With PBEsol on HSE06 geometries, we obtain for an Ag substitutional in diamond cubic silicon (space group Fd-3m) (charge 0, spin 1/2, about Cs symmetry, nucleus: Si with 3 Si at 2.32 to 2.35 Å and 1 Ag at 2.48 Å, 3.97 Å from the atom with the most spin) (remark: not the lowest state that a search found; not HSE06's ground state; may be spin-contaminated; sensitive to the k-mesh; rough, as it's sensitive to the k-mesh; the isotropic part lacks core polarization) a ²⁹Si a_iso of 86.2 MHz and an axial component b of the ²⁹Si hyperfine tensor (A∥ = a + 2b) of 24.0 MHz.